First-principles data

## Sr₂GaTaO₆ (space group I4/m, tetragonal), electron carriers
HSE06 + spin-orbit coupling results
maximum PF/τ at room temperature: 10 ×10¹⁰ W/(m K² s)
maximum PF/τ at 600 K: 30 ×10¹⁰ W/(m K² s)
maximum PF/τ at 900 K: 44 ×10¹⁰ W/(m K² s)